First-principles data

Within DFT-r2SCAN, GaMoHf2 [P4/mmm, No. 123] is found to have an absorptive part of the interband relative permittivity at 3 eV of 21 and an absorptive part of the interband relative permittivity at 5 eV of 10.
Sn3Zr2Y4N3 [C2/c, No. 15] was studied in DFT-r2SCAN, where its Y 4d projected DOS at the Fermi level (states/eV per Y atom) equals 0.35, its Zr 4d projected DOS at the Fermi level (states/eV per Zr atom) equals 0.65, its Sn 5s projected DOS at the Fermi level (states/eV per Sn atom) equals 0.016, its Sn 5p projected DOS at the Fermi level (states/eV per Sn atom) equals 0.18 and its N 2p projected DOS at the Fermi level (states/eV per N atom) equals 0.053.
Within DFT-r2SCAN, ZnNiCoSc [F-43m, No. 216] is found to have a Sc 3d projected DOS at the Fermi level (states/eV per Sc atom) of 0.34, a Co 3d projected DOS at the Fermi level (states/eV per Co atom) of 0.25, a Ni 3d projected DOS at the Fermi level (states/eV per Ni atom) of 0.20 and a Zn 3d projected DOS at the Fermi level (states/eV per Zn atom) of 0.009.
Within DFT-r2SCAN, Ir2Mg3Ca4 [C2/m, No. 12] is found to have a mean atomic volume of 26 A^3/atom.